First-principles data

[LAK on r²SCAN geometries] a-In-Ga-O (cation ratio In:Ga = 2:1), In atom (bonded to 6 O at 2.11 to 2.29 Å), defect-free, quenched sample 6 (remark: such values missed their lab check, which had only other elements; a learned potential made the glass): indium-115 quadrupolar coupling C_Q = -203 MHz